Simulation summary

* ZnInGaSe2S2 [C2]: r²SCAN shifted to the HSE06 gap static refractive index n(0) 2.44, electronic dielectric constant 5.96, n at 589 nm 2.61, long-wavelength refractive-index anisotropy 0.032, optical anisotropy Δn (589 nm) 0.040, optical absorption edge at 1 μm⁻¹ (direct transitions only) 2.62 eV
* FeSb2F12 [P-1]: r²SCAN+U+rVV10 shifted to the HSE06 gap static refractive index n(0) 1.51, electronic dielectric constant 2.29, n at 589 nm 1.53, long-wavelength refractive-index anisotropy 0.007, optical anisotropy Δn (589 nm) 0.007, Abbe number (νd) 53
* C34H22N4O8 [P-1]: r²SCAN+rVV10 shifted to the HSE06 gap static refractive index n(0) 1.88, electronic dielectric constant 3.53, n at 589 nm 1.95, long-wavelength refractive-index anisotropy 0.437, optical anisotropy Δn (589 nm) 0.507, Abbe number (νd) 16
* LiPbBiCl6 [P-31c]: r²SCAN+rVV10 shifted to the HSE06 gap static refractive index n(0) 2.04, electronic dielectric constant 4.16, n at 589 nm 2.12, long-wavelength refractive-index anisotropy 0.022, optical anisotropy Δn (589 nm) 0.021, Abbe number (νd) 18